Simulation summary

We ran r2SCAN+rVV10 on a vacuum-separated Hf0.5Zr0.5O2 (101) slab containing 8 cation planes and constructed from the non-centrosymmetric orthorhombic structure (space group Pca2_1) (polar axis c, Hf and Zr in alternate planes, with 2 × (OH⁻ added on the positive face and H⁺ added on the negative face) per 37 Å² cell) (remark: not checked against measurements; it may have no barrier to the lower form; only metastable) and found that its cation interlayer distance d_7,8, counted from the positive polar face is 1.722 Å.